Formula & Space group & System & Functional & Remark & Average electron effective mass [mₑ] \\
\hline
CsAlS2 & C2/c & -1.5% uniaxial strain along [010] & DFT-LDA & - & 0.31 \\
tetragonal As₄Mg₂SiSn & I-4 & (100) plane strained biaxially by -2% & BLYP+D3(BJ) & - & 0.11 \\
trigonal FIrTe & P3m1 & - & SCAN+rVV10 & - & 0.98 \\
orthorhombic AlB₄N₃P₂ & Fmm2 & - & r2SCAN+rVV10 & - & 0.44 \\
rhombohedral Pb₅S₃SeTe & R3m & - & DFT (PBEsol) & doubtful: the gap is so narrow that the bands may be inverted & 0.12 \\
cubic PbSiO₃ (lead metasilicate) & Pm-3m & - & GAM & - & 0.27 \\
tetragonal AlNaSe₂ & I-42d & uniaxial [110] strain of +0.8% & hybrid DFT (HSE06) & - & 0.23 \\
La2CAt2 & P-3m1 & - & r2SCAN+D3(BJ) & - & 0.57 \\